First-principles data

tetragonal AgAlGeS4 (space group I-4), T = 600 K; r2SCAN; 50% thermal conductivity accumulation frequency: 28 cm^-1; 90% thermal conductivity accumulation frequency: 103 cm^-1
monoclinic Ca2O8W3 (space group Cm), T = 600 K; r2SCAN+U; 50% thermal conductivity accumulation frequency: 58 cm^-1; 90% thermal conductivity accumulation frequency: 140 cm^-1
monoclinic AsBa2SbZn (space group P2_1/m), T = 300 K; r2SCAN+rVV10; 50% thermal conductivity accumulation frequency: 33 cm^-1; 90% thermal conductivity accumulation frequency: 86 cm^-1
B35 iron germanide, T = 300 K; r2SCAN; 50% thermal conductivity accumulation frequency: 94 cm^-1; 90% thermal conductivity accumulation frequency: 219 cm^-1
orthorhombic B2BaSe6 (space group Cmce), T = 300 K; r2SCAN; 50% thermal conductivity accumulation frequency: 42 cm^-1; 90% thermal conductivity accumulation frequency: 165 cm^-1
rhombohedral F12Hf3ORb2 (space group R-3m), T = 600 K; r2SCAN; 50% thermal conductivity accumulation frequency: 49 cm^-1; 90% thermal conductivity accumulation frequency: 170 cm^-1
tetragonal Ba2OTe (space group P4/nmm), T = 600 K; r2SCAN+rVV10; 50% thermal conductivity accumulation frequency: 46 cm^-1; 90% thermal conductivity accumulation frequency: 117 cm^-1
C54 titanium disilicide (space group Fddd), T = 300 K; r2SCAN; 50% thermal conductivity accumulation frequency: 158 cm^-1; 90% thermal conductivity accumulation frequency: 287 cm^-1
monoclinic Bi3LaS6 (space group P2_1/m), T = 600 K; r2SCAN+rVV10; 50% thermal conductivity accumulation frequency: 32 cm^-1; 90% thermal conductivity accumulation frequency: 109 cm^-1
rhombohedral Se2TbTl (space group R-3m), T = 300 K; r2SCAN+rVV10; 50% thermal conductivity accumulation frequency: 37 cm^-1; 90% thermal conductivity accumulation frequency: 143 cm^-1
orthorhombic silver(II) fluoride (space group Pbcn), T = 300 K; r2SCAN+rVV10; 50% thermal conductivity accumulation frequency: 41 cm^-1; 90% thermal conductivity accumulation frequency: 143 cm^-1
tetragonal AlGaMgTe4 (space group I-4), T = 300 K; r2SCAN+rVV10; 50% thermal conductivity accumulation frequency: 32 cm^-1; 90% thermal conductivity accumulation frequency: 75 cm^-1
monoclinic Mg3Si2Sr (space group C2/m), T = 600 K; r2SCAN; 50% thermal conductivity accumulation frequency: 50 cm^-1; 90% thermal conductivity accumulation frequency: 159 cm^-1
trigonal O6RuSbSr (space group P312), T = 600 K; r2SCAN; 50% thermal conductivity accumulation frequency: 72 cm^-1; 90% thermal conductivity accumulation frequency: 197 cm^-1
Mn2VSbO6 (space group P21/c), at 300 K; r2SCAN+U; 50% thermal conductivity accumulation frequency: 66 cm^-1; 90% thermal conductivity accumulation frequency: 235 cm^-1
fergusonite-type europium orthotantalate, T = 600 K; r2SCAN; 50% thermal conductivity accumulation frequency: 68 cm^-1; 90% thermal conductivity accumulation frequency: 373 cm^-1
trigonal ordered W0.75Mo0.25Se1.5S0.5 (space group P3m1), T = 300 K; r2SCAN+rVV10; 50% thermal conductivity accumulation frequency: 76 cm^-1; 90% thermal conductivity accumulation frequency: 126 cm^-1
tetragonal BaOSb2Sr3 (space group I4mm), T = 300 K; r2SCAN+rVV10; 50% thermal conductivity accumulation frequency: 45 cm^-1; 90% thermal conductivity accumulation frequency: 130 cm^-1
Ba2HfZrN4 (space group P4mm), at 600 K; r2SCAN; 50% thermal conductivity accumulation frequency: 74 cm^-1; 90% thermal conductivity accumulation frequency: 471 cm^-1
rhombohedral MgO6PtSc2 (space group R-3), T = 300 K; r2SCAN; 50% thermal conductivity accumulation frequency: 76 cm^-1; 90% thermal conductivity accumulation frequency: 227 cm^-1
CrVS4 (space group P-6m2), at 300 K; r2SCAN+rVV10; 50% thermal conductivity accumulation frequency: 99 cm^-1; 90% thermal conductivity accumulation frequency: 195 cm^-1
monoclinic As2P (space group C2/m), T = 600 K; r2SCAN+rVV10; 50% thermal conductivity accumulation frequency: 53 cm^-1; 90% thermal conductivity accumulation frequency: 124 cm^-1
Sr6InCr(BO3)6 (space group R-3), at 600 K; r2SCAN+U; 50% thermal conductivity accumulation frequency: 56 cm^-1; 90% thermal conductivity accumulation frequency: 149 cm^-1
orthorhombic CaSe4Y2 (space group Imma), T = 600 K; r2SCAN+rVV10; 50% thermal conductivity accumulation frequency: 47 cm^-1; 90% thermal conductivity accumulation frequency: 128 cm^-1
cubic As3Ga4N (space group P-43m), T = 600 K; r2SCAN; 50% thermal conductivity accumulation frequency: 55 cm^-1; 90% thermal conductivity accumulation frequency: 116 cm^-1
monoclinic Ba2IP7 (space group P2_1/m), T = 300 K; r2SCAN+rVV10; 50% thermal conductivity accumulation frequency: 39 cm^-1; 90% thermal conductivity accumulation frequency: 83 cm^-1
PbAlO(BO3) (space group Pnma), at 600 K; r2SCAN; 50% thermal conductivity accumulation frequency: 54 cm^-1; 90% thermal conductivity accumulation frequency: 372 cm^-1
MgZnO2 (space group P3m1), at 600 K; r2SCAN; 50% thermal conductivity accumulation frequency: 117 cm^-1; 90% thermal conductivity accumulation frequency: 374 cm^-1
Mg9Si5 (space group P63/m), at 600 K; r2SCAN; 50% thermal conductivity accumulation frequency: 60 cm^-1; 90% thermal conductivity accumulation frequency: 202 cm^-1
Nb5Si3 (space group I4/mcm), at 300 K; r2SCAN; 50% thermal conductivity accumulation frequency: 98 cm^-1; 90% thermal conductivity accumulation frequency: 172 cm^-1
tetragonal ordered Ge0.75Si0.25 (space group P-4m2), T = 300 K; r2SCAN; 50% thermal conductivity accumulation frequency: 59 cm^-1; 90% thermal conductivity accumulation frequency: 122 cm^-1
trigonal BiHfIrO6 (space group P-31c), T = 300 K; r2SCAN; 50% thermal conductivity accumulation frequency: 45 cm^-1; 90% thermal conductivity accumulation frequency: 249 cm^-1